Calculated properties

pristine InP(110), reaction AsH3(g) → AsH2* + H* (dissociative adsorption; AsH2 goes to the In atom and H to the P atom) at two bonded surface atoms (bare In and bare P), 1.47 nm² cell by r2SCAN+rVV10 -> TS bond length of the new As-In bond 2.69 Å, TS bond length of the new H-P bond 1.72 Å, saddle-point distance R(As···H) of the bond broken in the reaction 1.83 Å, lower limit on νi of the TS imaginary mode 845 cm⁻¹